| Formula | Symmetry | System | Method | Remark | Result |
|---|---|---|---|---|---|
| HfO8Zr3 | Pmm2, No. 25 | N_O (site 1 of 6), 12.5% N-doped | DFT-PBEsol | - | net spin magnetisation per cell 1 μ_B; max. atomic spin moment ms 0.512 μ_B |
| Cl6MnRb2 | Fm-3m, No. 225 | I_Cl, sublattice concentration 1/24 | DFT-PBEsol | - | net spin magnetisation per cell 12 μ_B; max. atomic spin moment ms 2.843 μ_B |
| Cd4STe3 | Pmm2, No. 25 | Sb_Cd (next to 4 Te), sublattice concentration 1/16 | rMS-RPBEl | doubtful: the moment doesn't fit the electron count, so bands are partly filled on this k-mesh | net spin magnetisation per cell 0.749 μ_B; max. atomic spin moment ms 0.178 μ_B |
| AuCl3Fr4 | Cmmm, No. 65 | neutral Au_i, periodic cell with 32 atoms | DFT-PBEsol | - | net spin magnetisation per cell 1 μ_B; max. atomic spin moment ms 0.137 μ_B |
| silver aluminum sulfide (AgAlS2) | P3m1, No. 156 | Bi_Ag, sublattice concentration 1/9 | DFT-r2SCAN | - | net spin magnetisation per cell 2 μ_B; max. atomic spin moment ms 0.407 μ_B |
| CsRb2Ag3As2 | R-3m | neutral As vacancy, 32-atom cell | DFT-r2SCAN | doubtful | net spin magnetisation per cell 0.250 μ_B; max. atomic spin moment ms 0.011 μ_B |
| S8TiVZr2 | P-3m1, No. 164 | As_S (site 1 of 4), sublattice concentration 1/24 | BEEF-vdW | doubtful: the moment doesn't fit the electron count, so bands are partly filled on this k-mesh | net spin magnetisation per cell 3.804 μ_B; max. atomic spin moment ms 1.166 μ_B |
| AgFSrTe | P4/nmm, No. 129 | P_Te, sublattice concentration 1/8 | RS-DDH | doubtful | net spin magnetisation per cell 1 μ_B |
| Br6NaRb2Rh | P-3m1, No. 164 | neutral Va_Br, periodic cell with 30 atoms | DFT-PBEsol | - | net spin magnetisation per cell 1 μ_B; max. atomic spin moment ms 0.614 μ_B |
| CsFeF4 | P4/nmm | neutral Cs vacancy (site 1 of 2), 24-atom cell | SCAN+rVV10 | not the ground state | net spin magnetisation per cell 19 μ_B; max. atomic spin moment ms 4.122 μ_B |
| ilmenite-type magnesium metagermanate | - | Au_Ge, sublattice concentration 1/14 | r²SCAN+rVV10 | - | net spin magnetisation per cell 1 μ_B; max. atomic spin moment ms 0.380 μ_B |
| Ba6SSe5 | C2/m, No. 12 | Sb_Se (site 2 of 3), sublattice concentration 1/20 | DFT-HSE06 | - | net spin magnetisation per cell 1 μ_B; max. atomic spin moment ms 0.594 μ_B |
| BBaLiO3 | P2_1/c, No. 14 | Pb_Li, sublattice concentration 1/4 | PBEsol+U | - | net spin magnetisation per cell 1 μ_B; max. atomic spin moment ms 0.414 μ_B |
| AgCuCdSiTe4 | I-4 | Ga substituting for Cd, 1 in 5 | DFT-r2SCAN | doubtful | net spin magnetisation per cell 0.250 μ_B; max. atomic spin moment ms 0.045 μ_B |
| germanium disulfide (GeS2) | I-42d, No. 122 | Be_Ge, sublattice concentration 1/10 | AM05 | - | net spin magnetisation per cell 2 μ_B; max. atomic spin moment ms 0.257 μ_B |
| Mg14CrGa | P-6m2 | neutral Mg vacancy (next to 2 Ga and 10 Mg), 32-atom cell | HSE03 | doubtful | net spin magnetisation per cell 8.555 μ_B |